Computed values

| Crystal | Symmetry | Theory | Remark | Energy of formation [eV/atom] |
|---|---|---|---|---|
| Ba₄AuAg₂ | C2/m | r²SCAN-L | doubtful: it includes the strain energy of another functional's geometry | -0.4 |
| CaPt2 | P63/mmc | PBEsol | - | -0.9 |
| Bi₃GaS₃Te₂Se | Pm | LDA | doubtful: it includes the strain energy of another functional's geometry | -0.3 |
| Ba4SbBr5 | C2/m | PBEsol | - | -2.0 |
| Mg₂Cd₂S₃Te | P3m1 | LDA | doubtful: it includes the strain energy of another functional's geometry | -0.9 |
| Nb₃CAs | Cmcm | r2SCAN | - | -0.7 |
| Pt₃Cu₇ | C2/m | PBEsol | - | -0.1 |
| Cd₈SeTe₇ | R3m | optB86b-vdW | doubtful: it includes the strain energy of another functional's geometry | -0.4 |
| Mo4S5Se2Te | Pm | rVV10 | - | -0.8 |
| YAuAgIn | F4̄3m | TM | doubtful: it includes the strain energy of another functional's geometry | -0.6 |
| Ti₆C₃O₂ | C2/m | AM05 | doubtful: it includes the strain energy of another functional's geometry | -1.6 |
| Hf₃TiIr₂Al₁₆ | I4mm | PBEsol+D3(BJ)-ATM | - | -0.5 |